Crystal, Symmetry, Case, Theory, Remark, Zn 2p core-electron binding energy shift (ΔCEBE) relative to the pristine lattice [eV]
monoclinic indium gallium zinc oxide, P2/m, "W_{Ga}, Ga and Zn ordered in rows, charge +3, atom: Zn with 4 O at 1.91 to 2.10 Å, 3.4 Å from the defect", PBEsol ΔSCF on r2SCAN geometries, "such values missed their lab check, which had only other elements", 1.22